{"formula": "B20 RhSi", "sg": "P213", "xc": "DFT-PBEsol", "remark": "not checked against measurements", "electron-phonon coupling parameter": 0.114, "transport e-ph coupling strength λtr": 0.115, "ω_log [meV]": 23.9}